Simulation summary

Task: estimate the r²SCAN result for Pt9Sc5Si7 (P-6, No. 174).
Answer: elastic constant C11 297 GPa, elastic constant C12 125 GPa, elastic constant C13 125 GPa, elastic constant C33 253 GPa and elastic constant C44 85.7 GPa

Q: What does r2SCAN+U give for CoF6Zn2 (C2/c, No. 15)?
A: The elastic constant C11 is 101 GPa, the elastic constant C12 is 66.8 GPa, the elastic constant C13 is 42.4 GPa, the elastic constant C22 is 124 GPa, the elastic constant C23 is 72.7 GPa and the elastic constant C33 is 86.0 GPa.

Q: What does r2SCAN+rVV10 give for Se3TeTi2 (Pm, No. 6)?
A: The elastic constant C46 is -3.6 GPa.

Task: estimate the r²SCAN result for Al2BaIr (R-3m, No. 166).
Answer: elastic constant C11 177 GPa, elastic constant C12 50.7 GPa, elastic constant C13 21.8 GPa, elastic constant C33 110 GPa, elastic constant C44 15.8 GPa and elastic constant C14 12.0 GPa